| Crystal | Space group | Case | expt. | Method | Compression modulus [GPa] |
|---|---|---|---|---|---|
| Rb4Pb2Hf3O7 | #2 | - | - | r2SCAN+rVV10 | 24 |
| GdMg7 | #229 | - | - | PBE | 36 |
| TiPO3F3 | P-1 | no spin | - | r2SCAN+rVV10 | 36 |
| NaOH | #11 | - | - | r2SCAN+rVV10 | 35 |
| Ta2Cr3Si | #194 | - | - | r2SCAN | 257 |
| LaThS3 | #161 | - | - | r2SCAN+rVV10 | 68 |
| NiZrS2 | Pnma | - | - | r2SCAN | 105 |
| ZnAl2Se4 | #227 | - | ZnAl2Se4 (defect chalcopyrite, I-4): bulk modulus = 43.7 GPa (second-order Birch-Murnaghan fit, high-pressure X-ray diffraction) | r2SCAN | 76 |